Task: estimate the hybrid DFT (HSE06) result for BaHf(BO₃)₂ (R3̄c, #167).
Answer: optical dielectric constant 3.07, refractive index (RI) 1.75, optical anisotropy Δn 0.124, normal-incidence reflectance below the band gap 0.075 and electronic polarizability volume 12.7 Å³ per formula unit

Q: What does hybrid DFT (HSE06) give for BaAg2SnSeS3 (P1)?
A: The optical dielectric constant is 5.97, the refractive index (RI) is 2.44, the optical anisotropy Δn is 0.218, the normal-incidence reflectance below the band gap is 0.176 and the electronic polarizability volume is 30.3 Å³ per formula unit.

Q: What does r²SCAN+rVV10 and HSE06 give for KFeSe₂ (C2/c, #15)?
A: The optical dielectric constant is 5.46, the ionic dielectric constant is 3.23, the refractive index (RI) is 2.34, the optical anisotropy Δn is 0.487, the normal-incidence reflectance below the band gap is 0.160 and the electronic polarizability volume is 15.4 Å³ per formula unit.

Task: estimate the hybrid DFT (HSE06) result for AgGaTeS (Cc).
Answer: optical dielectric constant 7.30, refractive index (RI) 2.70, optical anisotropy Δn 0.089, normal-incidence reflectance below the band gap 0.211 and electronic polarizability volume 16.4 Å³ per formula unit

Q: What does hybrid DFT (HSE06) give for AsOF₃ (P1, #1)?
A: The optical dielectric constant is 2.25, the refractive index (RI) is 1.50, the optical anisotropy Δn is 0.129, the normal-incidence reflectance below the band gap is 0.040 and the electronic polarizability volume is 4.46 Å³ per formula unit.

Q: What does DFT (r2SCAN) give for Ba5Ir2O9 (P321)?
A: The optical dielectric constant is 5.28, the ionic dielectric constant is 13.1, the refractive index (RI) is 2.30, the optical anisotropy Δn is 0.384, the normal-incidence reflectance below the band gap is 0.155 and the electronic polarizability volume is 37.3 Å³ per formula unit.

Task: estimate the r²SCAN and r²SCAN+rVV10 result for ScGaTe₃ (Pnma, #62).
Answer: optical dielectric constant 9.21, ionic dielectric constant 4.32, refractive index (RI) 3.03, optical anisotropy Δn 0.255, normal-incidence reflectance below the band gap 0.254 and electronic polarizability volume 27.6 Å³ per formula unit

Q: What does hybrid DFT (HSE06) give for WMo₃S₈ (P6̄m2, #187)?
A: The optical dielectric constant is 11.1, the refractive index (RI) is 3.33, the optical anisotropy Δn is 1.414, the normal-incidence reflectance below the band gap is 0.289 and the electronic polarizability volume is 39.9 Å³ per formula unit.

Q: What does DFT (r2SCAN) give for scheelite LiLuF₄?
A: The optical dielectric constant is 2.28, the ionic dielectric constant is 5.35, the refractive index (RI) is 1.51, the optical anisotropy Δn is 0.028, the normal-incidence reflectance below the band gap is 0.041 and the electronic polarizability volume is 4.90 Å³ per formula unit.
As measured, it has a refractive index of 1.494 (scheelite, at 632.8 nm, along c, 300 K).

Q: What does hybrid DFT (HSE06) give for monoclinic MnSO₃·3H₂O?
A: The optical dielectric constant is 2.58, the refractive index (RI) is 1.61, the optical anisotropy Δn is 0.045, the normal-incidence reflectance below the band gap is 0.054 and the electronic polarizability volume is 10.3 Å³ per formula unit.
Experiment gives MnSO3(H2O)3 (gravegliaite, Pnma) a refractive index of 1.59 (single crystal, at 589 nm, least principal value).

Q: What does r²SCAN+U and HSE06 give for Mo(PO₄)F (C2/m, #12)?
A: The optical dielectric constant is 3.35, the ionic dielectric constant is 4.88, the refractive index (RI) is 1.83, the optical anisotropy Δn is 0.223, the normal-incidence reflectance below the band gap is 0.086 and the electronic polarizability volume is 9.62 Å³ per formula unit.

Q: What does hybrid DFT (HSE06) give for BaTi₂(P₂O₇)₂ (C2/c, #15)?
A: The optical dielectric constant is 2.86, the refractive index (RI) is 1.69, the optical anisotropy Δn is 0.043, the normal-incidence reflectance below the band gap is 0.066 and the electronic polarizability volume is 24.9 Å³ per formula unit.